DFT results

Sr₂LaY (P4mm) | DFT (r2SCAN) | elastic constant (C11): 37.2 GPa | elastic constant (C12): 2.6 GPa | elastic constant (C13): 15.8 GPa | elastic constant (C33): 29.7 GPa | elastic constant (C44): 13.9 GPa | elastic constant (C66): 6.8 GPa
K₂MgCrF₆ (I4/mmm) | r2SCAN+U | mean Bader charge (K): 0.89 e | mean Bader charge (Mg): 1.79 e | mean Bader charge (Cr): 1.59 e | mean Bader charge (F): -0.86 e
Sc₄Mg₃Au (P4/mmm) | DFT (r2SCAN) | interband ε2 (3 eV): 7.2 | interband ε2 (5 eV): 8.3
ZrPdGa₂ (Pnma) | DFT (r2SCAN) | quadrupole coupling size (Pd): 37.6 MHz | highest NQR line (Pd): 10.5 MHz
Y₅Mo₂C₇ (Cmmm) | DFT (r2SCAN) | elastic constant (C44): 117 GPa | elastic constant (C55): 39.9 GPa | elastic constant (C66): 65.7 GPa
La5BiS4 (I4/mmm) | r2SCAN+rVV10 | resistivity times mean free path along worst axis: 23.7 ×10⁻¹⁶ Ω m²
Ta₅CrRu₄ (P4/mmm) | DFT (r2SCAN) | states at Fermi level with spin-orbit coupling: 0.42 per eV per atom | cohesive energy with spin-orbit coupling: 6.88 eV/atom
CoTiNbO₆ (P4₂nm) | r2SCAN+U | quadrupole coupling size (Ti): 11.3 MHz | highest NQR line (Ti): 2.19 MHz | field gradient Vzz (Nb): -5.54 ×10²¹ V/m² | field gradient's asymmetry (Nb): 0.42 | quadrupole coupling size (Nb): 42.8 MHz | highest NQR line (Nb): 7.04 MHz
NaScIn₂F₆ (R3m) | DFT (r2SCAN) | mean electron mass: 0.49 electron masses
Cr₃W(PO₄)₆ (P1) | r2SCAN+U | Curie temperature: 69 K | mean field temperature: 101 K | Curie Weiss temperature: 99 K | magnon bandwidth: 45 meV | spin wave stiffness: 110 meV Å² | exchange stiffness: 0.62 pJ/m
Fr₂MgH₄ (I4/mmm) | DFT (r2SCAN) | mean Bader basin volume (Fr): 40.7 Å³ | mean Bader basin volume (Mg): 6.5 Å³ | mean Bader basin volume (H): 14.0 Å³
ScPd₅Al₂ (I4/mmm) | DFT (r2SCAN) | states at the Fermi level: 0.23 per eV per atom